Calculated properties

Crystal	Symmetry	System	Theory	Remark	⁴⁵Sc hyperfine tensor eigenvalue closest to zero [MHz]	⁴⁵Sc A-tensor principal component of intermediate magnitude [MHz]	⁴⁵Sc A-tensor principal component of largest magnitude [MHz]	⁴⁵Sc hyperfine A_iso (core-polarization term) [MHz]
monoclinic HfO2	P21/c	Sc–vacancy defect pair (Sc_Hf–v_O), charge +2, spin 1/2, on the O site with 3 Hf at a mean 2.08 Å, about C1 symmetry, nucleus: Sc with 6 O at 2.04 to 2.17 Å, part of the defect, 2.17 Å from the atom with the most spin	HSE06	transition-metal guests' couplings missed their lab check	-9.05	-13.7	-14.7	1.29
4H-SiC	-	F–Sc defect pair (F_C–Sc_Si), 4H polytype, charge +1, spin 1/2, on the hexagonal site of C and the quasi-cubic site of Si, about Cs symmetry, nucleus: Sc with 4 C at 2.08 to 2.94 Å and 1 F at 2.12 Å, part of the defect, 3.0 Å from the atom with the most spin	HSE06	transition-metal guests' couplings missed their lab check	48.9	53.8	86.1	-7.79